Task: estimate the r2SCAN on r2SCAN+rVV10 geometries result for a freestanding (211)-oriented antipolar Pbca HfO2 thin film with a thickness of 5 cation layers (indexed on a 10.0 × 5.2 × 5.0 Å cell, with 4 × (O replaced by NH) on each face per 89 Å² cell) (remark: not checked against measurements; sensitive to the arrangement of H).
Answer: magnitude of the difference between its faces' vacuum levels 0.00 eV

Q: What does LDA on r2SCAN+rVV10 geometries give for a free-standing (112) film of 8 cation layers cut from tetragonal (P42/nmc) Hf0.5Zr0.5O2 (indexed on a 3.6 × 3.6 × 5.2 Å cell, Hf and Zr in alternate planes, with 1 × (O replaced by NH) on each face per 37 Å² cell) (remark: not checked against measurements; it may have no barrier to the lower form; sensitive to the arrangement of H; only metastable)?
A: The magnitude of the difference between its faces' vacuum levels is 0.00 eV.